Calculated properties

r2SCAN meta-GGA run on vanadium mononitride in Fm3̄m, #225, tensile axis ∥ [100], all other σij = 0 (remark: in r2SCAN the structure is unstable, or nearly so, even before it's strained; run without spin, though a magnetic state lies lower at the highest stress) finished: interatomic distance of the most elongated V-N neighbor pair at 0% strain in tension = 2.050 Å, interatomic distance of the most elongated V-N neighbor pair at 1% strain in tension = 2.070 Å, interatomic distance of the most elongated V-N neighbor pair at 2.5% strain in tension = 2.101 Å, interatomic distance of the most elongated V-N neighbor pair at 5% strain in tension = 2.152 Å, interatomic distance of the most elongated V-N neighbor pair at 7.5% strain in tension = 2.203 Å, interatomic distance of the most elongated V-N neighbor pair at 10% strain in tension = 2.255 Å